melt-quenched amorphous Al20.8Hf17.7O51N10.4 | r2SCAN+rVV10 (remark: a learned potential made the glass) | specific heat capacity in the harmonic approximation at 100 K 0.133 J/g·K | specific heat capacity in the harmonic approximation at 150 K 0.211 J/g·K | specific heat capacity in the harmonic approximation at 200 K 0.278 J/g·K | specific heat capacity in the harmonic approximation at 250 K 0.331 J/g·K | specific heat capacity in the harmonic approximation at 300 K 0.371 J/g·K | specific heat capacity in the harmonic approximation at 400 K 0.426 J/g·K
amorphous Si84Zr16 oxynitride with 29% N | r2SCAN with HSE06's shift (remark: a learned potential made the glass) | theoretical optical band gap E_g from the Tauc plot 3.994 eV | refractive index at 633 nm 1.767
melt-quenched amorphous Si-Al-Ge-O (cation ratio Si:Al:Ge = 52:28:20) | r2SCAN+rVV10 (remark: a learned potential made the glass) | optical relative permittivity ε_opt 2.33 | static dielectric constant (electronic + ionic) 4.95
amorphous Zr90Ti10 oxide | r2SCAN (remark: a learned potential made the glass) | total dielectric constant (electronic + ionic) 23.894